MoAgRbCl6 (space group P312) by r2SCAN+U+rVV10 shifted to the HSE06 gap → n(0) 1.98, optical dielectric constant 3.90, refractive index at 589 nm 1.88, zero-frequency electronic birefringence Δn(0) 0.273, birefringence at a wavelength of 589 nm 0.069, photon energy at which the direct absorption coefficient reaches 1 μm⁻¹ 1.31 eV
HgH2F3 (space group P21/m) by HSE06 → computed fundamental gap including spin–orbit effects 0.00 eV
KNaTeCl6 (space group P312) by r2SCAN + spin-orbit coupling → spin splitting ΔEVB 0.00 meV, conduction-band spin splitting Δc 180 meV
TaZr2C3 (space group I4/mmm) by r2SCAN → formation enthalpy -0.9 eV atom⁻¹
PdCoTa (space group Cmcm) by r2SCAN → volume per atom 14 Å3/atom
UHSBr (space group R3m) by r2SCAN+rVV10 → saturation magnetisation μ_0M_s 0.28 T
RhSc3O (space group Cmcm) by r2SCAN → lightness (L*) 72, CIE 1976 a* coordinate 8, CIELAB yellow-blue coordinate b* 9, C* value in CIELAB color space 12
Zr6MoAg (space group I4/mmm) by r2SCAN → bare intraband plasma frequency ħω_p 3.77 eV, lowest unscreened intraband plasma energy over electric-field directions 3.38 eV, energy of the lowest-lying plasmon 15.58 eV, plasmonic FOM (−Re ε/Im ε) at 633 nm 0.13, solar energy absorption of an opaque layer 36 %, T_lum (film thickness 10 nm) 19 %
C12H12CuN2O6S (space group C2/c) by r2SCAN+rVV10 → first-order pressure coefficient of the electronic gap 58.7 meV/GPa, computed band-gap deformation potential dE_g/d ln V -1.07 eV, computed volume deformation potential of the minimum direct band gap -1.08 eV, incompressibility K 18.3 GPa
FeMgF5 (space group P21/c) by r2SCAN+U → first-order pressure coefficient of the electronic gap -12.8 meV/GPa, computed band-gap deformation potential dE_g/d ln V 0.78 eV, computed volume deformation potential of the minimum direct band gap 0.56 eV, logarithmic derivative of the magnetic moment with respect to volume 0.00, incompressibility K 61.3 GPa
Ti5TlSe8 (space group C2/m) by r2SCAN → real part of the dielectric function at 633 nm 8.4, imaginary permittivity ε″ at 633 nm 7.3
VRb2Cl5F (space group I4mm) by r2SCAN+U+rVV10 → electron band mass 6.20 mₑ
Hg3Yb (space group P63/mmc) by r2SCAN → occupation n_5d per Yb atom 2.5, Yb 5d-band center vs. EF (occupied states) -3.39 eV, occupation n_4f per Yb atom 13.8, Yb 4f-band center vs. EF (occupied states) -0.41 eV, occupation n_5d per Hg atom 9.9, Hg 5d-band center vs. EF (occupied states) -7.71 eV
VFeCa2O6 (space group P21/c) by r2SCAN+U → electric field gradient Vzz at V -0.53 ×10²¹ V/m², (Vxx − Vyy)/Vzz at the V site 0.90, absolute value of the nuclear quadrupole coupling constant of vanadium 0.664 MHz, highest ν_NQR(V) 0.130 MHz
Pt2PdAgO6 (space group Cmmm) by r2SCAN → magnetization M 0.1 μ_B/atom
In3Pt2MgSr2 (space group Cm) by r2SCAN → spectral width of the indefinite-permittivity range 0.00 eV, mean imaginary part of the interband dielectric function from 800 to 2500 nm 31
BeNa2GeAs2 (space group P3m1) by r2SCAN → Be–As nearest-neighbor distance 2.19 Å, Ge–As nearest-neighbor distance 2.51 Å, Na–As nearest-neighbor distance 3.06 Å
Ag4HfSc5 (space group P4/mmm) by r2SCAN → PDOS(EF) of scandium 3d orbitals per eV per atom of Sc 0.88, PDOS(EF) of hafnium 5d orbitals per eV per atom of Hf 1.17, PDOS(EF) of silver 4d orbitals per eV per atom of Ag 0.054
Se2O2F2 (space group C2) by r2SCAN+rVV10 → volume per atom 16 Å3/atom
Ba6SbI3Br2 (space group C2/m) by r2SCAN+rVV10 → formation enthalpy -1.7 eV atom⁻¹
C18H14N4O2 (space group P-1) by r2SCAN+rVV10 shifted to the HSE06 gap → photon energy at which the direct absorption coefficient reaches 1 μm⁻¹ 3.51 eV, computed energy difference ΔE (absorption onset minus band gap) 0.16 eV, photon energy at which the direct absorption coefficient reaches 10 μm⁻¹ 3.54 eV, absorption coefficient at 589 nm from direct transitions 0.00 per μm, limiting efficiency of a 0.5-micrometre-thick solar cell based on the direct absorption spectrum 1.2 %
CoNi2AuN (space group P4/mmm) by r2SCAN → PDOS(EF) of cobalt 3d orbitals per eV per atom of Co 0.57, PDOS(EF) of nickel 3d orbitals per eV per atom of Ni 0.72, PDOS(EF) of gold 5d orbitals per eV per atom of Au 0.059, PDOS(EF) of nitrogen 2p orbitals per eV per atom of N 0.20
Ag2H2P2O7 (space group Fddd) by r2SCAN + spin-orbit coupling → spin splitting ΔEVB 0.00 meV, linear spin-splitting coefficient for holes 0.00 eV Å, conduction-band spin splitting Δc 0.00 meV, coefficient α of the linear-in-k spin splitting in the conduction band 0.00 eV Å
SnVNbTi (space group F-43m) by r2SCAN → logarithmic derivative of the magnetic moment with respect to volume 1.51, incompressibility K 135 GPa
PtCuPS2 (space group Cmc21) by r2SCAN → electron effective mass along c 0.45 mₑ, effective electron mass in the a direction 0.47 mₑ, me*[010] 0.64 mₑ
Ni3AgO2F6 (space group P-3m1) by r2SCAN+U → occupation n_4d per Ag atom 9.6, Ag 4d-band center vs. EF (occupied states) -1.74 eV, occupation n_3d per Ni atom 8.0, Ni 3d-band center vs. EF (occupied states) -3.63 eV, occupation n_2p per O atom 4.8, O 2p-band center vs. EF (occupied states) -3.47 eV
Au2RhBa5 (space group C2/c) by r2SCAN → average Bader charge of Ba 0.99 e, average Bader charge of Rh -1.73 e, average Bader charge of Au -1.60 e
ScCuSrTe3 (space group Cmcm) by r2SCAN+rVV10 → modulus of elasticity in shear 22.2 GPa, tensile modulus 57.6 GPa, ν 0.29, ρ 5.83 g cm⁻³, incompressibility K 46.4 GPa, universal elastic anisotropy index 2.2
CuHf2Ge2 (space group C2/m) by r2SCAN → modulus of elasticity in shear 78.9 GPa, tensile modulus 201 GPa, ν 0.27, ρ 11.2 g cm⁻³, incompressibility K 149 GPa, universal elastic anisotropy index 0.36
Ga3Pd4Si (space group R3) by r2SCAN → volume per atom 15 Å3/atom
YAuSe2 (space group P-421m) by r2SCAN → ρ 7.64 g cm⁻³
K2Ni(H2P2O7)2·2H2O (space group P-1) by r2SCAN+U → stiffness matrix element C11 70.0 GPa, stiffness matrix element C12 10.5 GPa, stiffness matrix element C13 5.5 GPa, stiffness matrix element C22 56.1 GPa, stiffness matrix element C23 16.0 GPa, stiffness matrix element C33 56.1 GPa